1. S in place of Si at the coincidence-lattice heterointerface of C54 TiSi$_2$(001) and N-terminated wurtzite AlN(000$\bar{1}$), most stable site, one solute atom per 0.79 nm², matched at 4:9 surface cells, rotated by 0.1°, AlN strained by 2.5% and 1.9%, with a the shortest axis and c the longest: r2SCAN meta-GGA (remark: an idealized interface, with no sites tried inside the AlN) shortest S-Ti distance from the solute 2.31 Å, shortest S-Si distance from the solute 2.78 Å, Bader charge of the S solute -1.20 e, Voronoi volume of the S solute 14.9 Å³